Computed values

With r²SCAN+rVV10, we obtain for Mn3FeSe4F4 (No. 156) (remark: doubtful: it includes the strain energy of another functional's geometry) an energy of mixing from MnSeF and FeSeF in the P3m1 structure of 10.6 meV/atom.